DFT results

GaAlN2 (110) (Pna21, #33) was studied in DFT (r2SCAN), where its surface energy equals 2.17 J/m2. Sc4Se5S (C2/m, #12) was studied in derived from HSE06, and from the study of doping limits (r2SCAN, against HSE06's band edges), where its span between the two doping limits equals 1.05 eV.